BN in Fmm2, sheet, 4 layers / HSE06@PBE / electron affinity χ: 1.6 eV; vs experimental value: BN (cubic, F-43m): electron affinity -0.3 eV
PtCoO2 delafossite (11-20) surface, 7.0 Å thin film / PBEsol / average nearest-neighbor distance: 1.885 Å / extent of the slab's atomic coordinates along the surface normal: 5.590 Å / shortest nearest-neighbor distance: 1.838 Å